Q: What does DD-r²SCAN give for La on Zr's site next to Sc on Hf's site in HfZrO4 in Pc (an ordered alloy, in its lowest form at each charge) (remark: the pair may not be bound; not checked against measurements)?
A: The relaxation volume (charge -2, Fermi level at the valence band top) is 14.7 Å³, the relaxation volume (charge -2, Fermi level at the conduction band bottom) is 10.4 Å³, the slope of the formation energy with tensile biaxial strain in the (001) plane (charge -2, Fermi level at the valence band top) is -262 meV/% and the slope of the formation energy with tensile strain under uniaxial stress along [100] (charge -2, Fermi level at the valence band top) is -26 meV/%.

Q: What does HSE06-D3(BJ)//r²SCAN+rVV10 with a ωB97M-V cluster correction give for the etch step (*Si)2(*SiH)Si(NH2) + HBr(g) → (*Si)2(*SiH)SiBr + NH3(g) (HBr replacing NH2) on (100)-oriented silicon (2×1 surface, 1 NH2 + 1 H on each dimer, all NH2 on one side of the dimer row) (1.18 nm² cell) (remark: not checked against measurements)?
A: The reaction energy (from the separated reactants to the separated products) is -0.82 eV, the reaction energy (from the separated reactants to the adsorbed products, before desorption) is -1.06 eV and the desorption energy of the gaseous product is 0.24 eV.